crystal, symmetry, case, method, remark, result
α-Si3N4, -, "As_N defect, Wyckoff position 6c, coordinated by 3 Si at an average distance of 1.73 Å", HSE06, this charge state isn't settled, "distance from the As atom to its nearest neighbour, Si (charge -2) 2.14 Å; displacement of the As atom from the lattice site (charge -2) 0.62 Å; distance from the As atom to its nearest neighbour, Si (charge -4) 2.34 Å; displacement of the As atom from the lattice site (charge -4) 2.05 Å"
bond scission in a free InCl2(NC4H8) molecule to form InCl2 and NC4H8, -, ligand: pyrrolidino, B2GP-PLYP-D3(BJ)//ωB97X-D3(BJ), not checked against measurements, bond dissociation energy at 0 K 2.38 eV
an O vacancy holding one H in amorphous In-Ga-Zn oxide (In:Ga:Zn = 4:2:3), -, "mean over sites, Fermi level at the conduction band minimum, against ½O2 and ½H2", HSE06, "a learned potential made the glass; not checked against measurements; some of its traps are shallow in r2SCAN, and may ionise in a larger cell", formation energy (charge -1) 4.67 eV
intact Si–Si bond close to the SiO2/Si(001) interface, -, "0.2 Å into the amorphous SiO2 from interface 2, total charge 0, reaction: Si-Si + H2 → Si-H + H-Si", HISS, one path at one site in one model; a route with other bond changes is lower; not checked against measurements, energy of the transition state relative to the neutral site alone and H2 in the gas 3.04 eV
gaseous AlMe(OAc), -, name: (acetato)(methyl)aluminium, B2GP-PLYP-D3(BJ)//ωB97X-D3(BJ), not checked against measurements, vertical ionization energy 7.04 eV; adiabatic ionization energy 5.94 eV; vertical electron affinity 0.38 eV; adiabatic electron affinity 0.81 eV; anion vertical detachment energy 1.28 eV
SiH2CH3 adsorbed on Ni-terminated δ-Ni2Si(100) (axes b < a < c), -, -, optB88-vdW//rev-vdW-DF2, the same calculation in rev-vdW-DF2 missed its lab check, "formation energy (against CH4(g), SiH4(g) and H2(g)) -1.53 eV"
outdiffusion of fluorine at the Mo3Si(110) surface with Si termination, -, "1.5 × 10¹⁴ F atoms/cm², migration from the most favorable site 2.15–4.3 Å deep to the most favorable one no deeper than 2.15 Å", BEEF-vdW on rescaled rev-vdW-DF2 geometries, not checked against measurements, overall barrier (without zero-point energy) 0.47 eV
low-density a-InGaZnO4 (ρ = 4.75 g/cm³), -, "O atom (bonded to 2 Ga and 1 Zn; 3.70 Å from the defect) at an O vacancy holding one H (charge +1; as H on metal; the missing O was bonded to 3 In; nearest metals In at 1.9 Å, In at 2.1 Å, In at 2.1 Å, Zn at 3.2 Å and Zn at 3.4 Å)", r2SCAN, "not checked against measurements; a learned potential made the glass; without the cell's charged background, about 0.2 eV higher per unit of positive charge; with the core hole its sign may differ", initial-state O 1s binding-energy shift (relative to its element's mean in the defect-free film) -0.10 eV; initial-state O 1s binding-energy shift (relative to the same atom without the defect) 0.01 eV
amorphous indium gallium zinc oxide with an atomic ratio of In:Ga:Zn = 2:3:1, -, "Ga atom (bonded to 4 O; 2.72 Å from the defect) at interstitial H (charge +1; as a hydroxyl; nearest metals Ga at 2.6 Å, In at 2.6 Å, Ga at 2.7 Å, In at 2.8 Å and In at 3.0 Å)", r2SCAN, "not checked against measurements; a learned potential made the glass; without the cell's charged background, about 0.2 eV higher per unit of positive charge; with the core hole its sign may differ", initial-state Ga 1s binding-energy shift (relative to its element's mean in the defect-free film) -0.01 eV; initial-state Ga 1s binding-energy shift (relative to the same atom without the defect) 0.01 eV
amorphous SiO2 with 4.1 OH per nm², -, "etch step (*O)SiF3 + HCOOH(g) → *OH + SiF3(OCHO)(g) (HCOOH breaking the last Si-O back bond; once the site has reacted with 2 HF), at the Si that starts bonded to F at 1.56, F at 1.57, F at 1.57 and O at 1.60 Å, whose 1.60 Å bond breaks, 1.45 nm² cell", HSE06-D3(BJ)//r2SCAN+rVV10 with a ωB97M-V cluster correction, "not checked against measurements; one patch of a glass that a learned potential made; one site of one small amorphous model; the surface is metastable, as it has a lower form", "adsorption energy before reaction (negative if bound) -0.61 eV; reaction energy (from the separated reactants to the separated products) 0.62 eV; reaction energy (from the separated reactants to the adsorbed products, before desorption) 0.21 eV"
vacuum-separated ZrO2 (-111) slab containing 6 cation layers and constructed from the monoclinic structure (space group P21/c), -, "bare, doped with 1 Al for Zr and 1 interstitial H per 44 Å² cell, dopants in the middle layers", r2SCAN on r2SCAN+rVV10 geometries, not checked against measurements, solution energy (taking up corundum and H2O and giving off monoclinic ZrO2) 1.117 eV per Al; magnitude of the change on doping in the vacuum-level step 0.22 eV
zinc-blende GaP, F-43m, "V_Ga defect, charge 0, spin 3/2, about Td symmetry, nucleus: Ga with 4 P at 2.36 to 2.38 Å, 2.36 Å from the atom with the most spin, mean of 12 alike", r2SCAN on HSE06 geometries, the isotropic part lacks core polarization; in a test radical the isotropic part was over 25% off the all-electron value, isotropic ⁶⁹Ga hyperfine coupling a -9.31 MHz; axial ⁶⁹Ga hyperfine coupling b (A∥ = a + 2b) 1.51 MHz
"amorphous-phase HfO2, θ(F) = 6.7 nm⁻²", -, "reaction Hf* + 4 F* + 3 Hacac(g) → Hf vacancy + HfF(acac)3(g) + 3 HF(g) at a top Hf atom (originally bonded to 5 F and 1 O), surface unit cell of 1.19 nm²", r2SCAN+rVV10, "this method missed its lab check on which materials etch; one patch of a glass that a learned potential made; the surface is metastable, as it has a lower form", overall reaction energy per atom removed 4.00 eV
Si0.5Ge0.5(100)(2×1) with two F per dimer (one on each atom), -, "etch step (*GeF)(*Si)2SiF + HF(g) → (*Si)2SiF2 + *GeHF (HF breaking the Si-Ge dimer bond), attack on the 2.47 Å bond of Si, initial distances to F, Si, Si and Ge of 1.60, 2.35, 2.36 and 2.47 Å respectively, 1.22 nm² slab cell", transition-state theory on rev-vdW-DF2//r2SCAN+rVV10, r2SCAN+rVV10 missed its lab check on barriers; one random arrangement of the alloy, "log10 of the rate of crossing the barrier in s⁻¹ (from the gas at 1 Torr, per free site, 25 °C) -10.1; log10 of the rate of crossing the barrier in s⁻¹ (from the gas at 1 Torr, per free site, 250 °C) -4.5; log10 of the rate of crossing the barrier in s⁻¹ (from the gas at 1 Torr, per free site, 600 °C) -1.4; log10 of the rate constant of crossing the barrier in s⁻¹ (from the adsorbed state, 25 °C) -6.3; log10 of the rate constant of crossing the barrier in s⁻¹ (from the adsorbed state, 250 °C) 1.9; log10 of the rate constant of crossing the barrier in s⁻¹ (from the adsorbed state, 600 °C) 6.3"
bare W(110) surface, -, "reaction [CH3S]* + Mo(CO)6 → [CH3S]Mo(CO)5* + CO at a full inhibitor layer of methanethiol (bound by MeSH → CH3S* + ½ H2; 8.1 per nm²), 1.48 nm² surface unit cell", rev-vdW-DF2//r2SCAN+rVV10, "not checked against measurements; a product has no bond to the surface, and might desorb", reaction energy (from the separated reactants to the adsorbed products) 1.37 eV; reaction energy (from the separated reactants to the separated products) 1.54 eV
single Ru atom adsorbed on clean GaN(10-10), -, -, r2SCAN+rVV10, -, distance to the nearest N atom (at its lowest site) 2.16 Å; height above the clean surface's outermost atom (at its lowest site) 1.44 Å; Bader charge (at its lowest site) 0.31 e; magnitude of its Hirshfeld spin moment (at its lowest site) 2.13 μB
dissociation of adsorbed NO into adsorbed N and O on Al-terminated RuAl(100), -, -, rev-vdW-DF2, not checked against measurements, reaction energy (each species adsorbed separately) -1.79 eV
gaseous GeCl2(NMe2)2, -, name: dichlorobis(dimethylamino)germane, PBE0-D3(BJ)//ωB97X-D3(BJ), not checked against measurements, vertical ionization energy 8.35 eV; adiabatic ionization energy 7.87 eV; adiabatic electron affinity 0.93 eV; anion vertical detachment energy 2.51 eV
Pbcn-phase Hf0.5Zr0.5O2 supercell with substitutional doping of 6.25 Ta per 100 cations and 3.12 N per 100 anions, -, "no applied stress, one SQS realization with cell contents Hf15Zr15Ta2O62N2", r2SCAN+rVV10, -, effective coordination number of Ta 5.4; mean bond length of Ta 1.994 Å; effective coordination number of Hf 5.8; mean bond length of Hf 2.081 Å; effective coordination number of Zr 5.8; mean bond length of Zr 2.098 Å
Si–Ge bond cleavage in Si(GeH3)2F-GeH3 (a cluster model of SiGe) by F⁻ in aqueous solution, -, "explicit solvation by 3 further H2O, 1 mol dm⁻³ etchant, by an associative mechanism", r2SCAN-D4/SMD//B3LYP-D4, this method missed its lab check; the change with temperature is unreliable; ωB97M-V's barriers for Ge and SiGe are far above those from measured etch rates, "log10 of the Eyring rate per bond in s⁻¹ (80 °C, 1 mol/L of etchant) 4.1"
parallel bilayer heterojunction with GaS beneath PtS2 sliding into the AbbA CaB state from the AbbA BcA state, -, "atomic planes listed from the bottom, A/B/C for anions, layers strained to share one in-plane unit cell", rev-vdW-DF2, not checked against measurements, lattice constant 3.573 Å; change in the electrostatic potential step (vacuum above minus below) 127.6 mV; switchable 2D polarization (half the magnitude of the change in the vertical dipole per area) 0.565 pC/m
gas-phase reaction ZrBr → Zr + Br, -, -, PBE0-D3(BJ), spin-orbit coupling is treated only roughly; a ground state's spin is unsure, Zr-Br distance to the leaving ligand in the reactant 2.498 Å; total Wiberg-Mayer bond order to the leaving ligand 1.08; relaxed force constant of the bond that breaks 174 N/m; Bader charge on the leaving ligand in the reactant -0.66 e; electronic dissociation energy to unrelaxed fragments 438 kJ/mol
tetragonal (P42/nmc) Hf0.5Zr0.5O2 with Y on 6.25% of the cation sites and compensating vacancies on 1.56% of the O sites, -, "clamped to the polar phase's (001) plane at -1% biaxial strain, in its own lowest orientation, one quasi-random Hf15Zr15Y2O63 cell", PBEsol, the same calculation in r2SCAN+rVV10 missed its lab check, energy relative to the polar Pca21 film 19.3 meV per formula unit
gas-phase dissociative ionization e⁻ + tBuOH → OtBu + H⁺ + 2 e⁻, -, parent molecule: tert-butanol, PBE0-D3(BJ)//ωB97X-D3(BJ), -, thermochemical threshold energy at 0 K 17.93 eV